Computed values

At the r2SCAN level, Hf2Mn4AuGa2C3 (Cmcm, No. 63) shows an enthalpy of formation of -0.41 eV/atom.

According to r2SCAN+rVV10, FeCuAsI (C2/m, No. 12) has an enthalpy of formation of -0.10 eV/atom.

According to r2SCAN+U, CaNiScO4 (Pc, No. 7) has an enthalpy of formation of -2.68 eV/atom.

According to r2SCAN, Tl2InTaS5 (Pc) has an enthalpy of formation of -0.81 eV/atom.

According to r2SCAN+rVV10, AsF (P3_1, No. 144) has an enthalpy of formation of -1.29 eV/atom.

According to r2SCAN+rVV10, SiAs2S5 (C2, No. 5) has an enthalpy of formation of -0.32 eV/atom.

According to r2SCAN+rVV10, MgIrAs2Se6 (P-31m, No. 162) has an enthalpy of formation of -0.36 eV/atom.

According to r2SCAN+U, NiMoO3 (R3c, No. 161) has an enthalpy of formation of -1.64 eV/atom.

At the r2SCAN+rVV10 level, Pt3S2 (Pnnm, No. 58) shows an enthalpy of formation of -0.39 eV/atom.

At the r2SCAN+rVV10 level, Cr2WSe5 (P312) shows an enthalpy of formation of -0.69 eV/atom.

According to r2SCAN+rVV10, Mn4SnTe2 (I4/mmm, No. 139) has an enthalpy of formation of -0.28 eV/atom.

At the r2SCAN level, CaAuGaO4 (Pna2_1, No. 33) shows an enthalpy of formation of -1.79 eV/atom.

According to r2SCAN, Ag3(HSeO4)(SeO4) (P1) has an enthalpy of formation of -0.57 eV/atom.

At the r2SCAN level, Ta3Fe2Si (C2/m) shows an enthalpy of formation of -0.34 eV/atom.

According to r2SCAN, Rh5AuC4 (P3) has an enthalpy of formation of 0.08 eV/atom.

According to r2SCAN, PtAl4Ge5 (R-3m) has an enthalpy of formation of -0.27 eV/atom.